Computed values

- melt-quenched amorphous In0.15As0.27S0.58: r²SCAN+rVV10 (remark: a learned potential made the glass; this method failed its lab check; its conductivities tend to be low) κ_AF at 100 K 0.171 W/m-K, κ_AF at 150 K 0.194 W/m-K, κ_AF at 200 K 0.205 W/m-K, κ_AF at 250 K 0.212 W/m-K, κ_AF at 400 K 0.220 W/m-K, κ_AF at 500 K 0.222 W/m-K
- melt-quenched amorphous Si–C (17 at.% Si and 83 at.% C, 2.499 g/cm3): r²SCAN+rVV10 (remark: a learned potential made the glass; this method failed its lab check; its conductivities tend to be low) κ_AF at 600 K 1.79 W/m-K